Calculations on orthorhombic lithium thioindate (space group Pnnm, #58) with r2SCAN+rVV10 yield a total magnetic moment per atom of 0.0 μB per atom.
Calculations on MgPdInSb3 (space group Cm) with r2SCAN+rVV10 yield a total magnetic moment per atom of 0.0 μB per atom.
Calculations on monoclinic FeBSe₃ (space group Cc, #9) with r2SCAN+rVV10 yield a total magnetic moment per atom of 0.0 μB per atom.
With HSEsol, we obtain for tetragonal Au₂PtCs₄ (space group I-42d, #122) a total magnetic moment per atom of 0.0 μB per atom.
Calculations on monoclinic Te₂S₅ (space group P2/c, #13) with r2SCAN+rVV10 yield a total magnetic moment per atom of 0.0 μB per atom.
Calculations on Cs2HgSn (space group I-4c2) with r²SCAN yield a total magnetic moment per atom of 0.0 μB per atom.
With r²SCAN, we obtain for rhombohedral InCu₆ (space group R-3, #148) a total magnetic moment per atom of 0.0 μB per atom.
Calculations on orthorhombic SnNi₉ (space group Cmmm, #65) with r²SCAN (remark: the magnetic order is undecided) yield a total magnetic moment per atom of 0.5 μB per atom.
Calculations on tetragonal CaCs₂Cl₄ (space group I4/mmm, #139) with r2SCAN0 yield a total magnetic moment per atom of 0.0 μB per atom.
With r2SCAN+U, we obtain for triclinic In₃NiO₆ (space group P-1, #2) a total magnetic moment per atom of 0.0 μB per atom.
With r2SCAN+rVV10, we obtain for Ga2GeTe4 (space group Pnma) a total magnetic moment per atom of 0.0 μB per atom.
With r²SCAN, we obtain for monoclinic Nb₂Sr₃CS₄ (space group C2/c, #15) a total magnetic moment per atom of 0.0 μB per atom.
With r2SCAN+rVV10, we obtain for HgGa2S2 (space group P3m1) a total magnetic moment per atom of 0.0 μB per atom.
With r²SCAN, we obtain for orthorhombic RhInSrO₄ (space group Pmc2₁, #26) a total magnetic moment per atom of 0.0 μB per atom.
With r²SCAN, we obtain for NdHfAl2 (space group Cmcm) (remark: 4f moments left out; the magnetic order is undecided) a total magnetic moment per atom of 0.0 μB per atom.
Calculations on orthorhombic CuPO₄ (space group Pnma, #62) with r2SCAN+U yield a total magnetic moment per atom of 0.0 μB per atom.
Calculations on SrYO(BO3) (space group Amm2) with r²SCAN yield a total magnetic moment per atom of 0.0 μB per atom.
With r2SCAN+rVV10, we obtain for tetragonal indium monosulfide (space group I4/mmm, #139) a total magnetic moment per atom of 0.0 μB per atom.
With r²SCAN, we obtain for cubic Ti₂HgTe₄ (space group Fd-3m, #227) a total magnetic moment per atom of 0.3 μB per atom.
Calculations on triclinic RuBiLaO₅ (space group P-1, #2) with r2SCAN+rVV10 yield a total magnetic moment per atom of 0.0 μB per atom.
With r²SCAN, we obtain for cubic GaPt₂Sc (space group Fm-3m, #225) a total magnetic moment per atom of 0.0 μB per atom.
With r²SCAN, we obtain for rhombohedral Be₃Zr (space group R-3m, #166) a total magnetic moment per atom of 0.2 μB per atom.
Calculations on YSi5 (space group P2/m) with r²SCAN yield a total magnetic moment per atom of 0.0 μB per atom.
Calculations on monoclinic Li₆O₄ (space group C2, #5) with r²SCAN yield a total magnetic moment per atom of 0.0 μB per atom.